DFT results

the gas-phase ligand exchange Rh(C2H4)2(acac) + Al(CH3)3 → Rh(C2H4)2(CH3) + Al(acac)(CH3)2, acac: acetylacetonate
functional: r²SCAN-D4//ωB97X-D3(BJ)
remark: not checked against measurements
reaction enthalpy at 298 K: -89.0 kJ/mol

gas-phase reaction Si(NEtMe)(OMe)3 → SiH(OMe)3 + MeN=CHMe
functional: ωB97M(2)//PBE0-D3(BJ)
remark: not checked against measurements
reaction enthalpy at 298 K: 147.7 kJ/mol